underdense amorphous InGaZnO4 of density 5.24 g/cm³, O atom (bonded to 3 In; to 4 In without the defect; 2.93 Å from the defect) at an O vacancy holding one H (charge +1; as H on metal; the missing O was bonded to 2 In and 1 Ga; nearest metals Ga at 1.8 Å, In at 2.3 Å, In at 2.4 Å, Ga at 3.3 Å and In at 3.4 Å); r2SCAN (remark: not checked against measurements; a learned potential made the glass; without the cell's charged background, about 0.2 eV higher per unit of positive charge; with the core hole its sign may differ); initial-state chemical shift of the O 1s binding energy from its mean in the defect-free film -0.23 eV; change in the atom's initial-state O 1s binding energy on introducing the defect -0.23 eV